Simulation summary

Compound & Space group & Theory & Lowest optical phonon at the zone centre (negative if imaginary) [cm⁻¹] \\
\hline
PbCdSeTe & R3m & DFT-LDA & 64.50 \\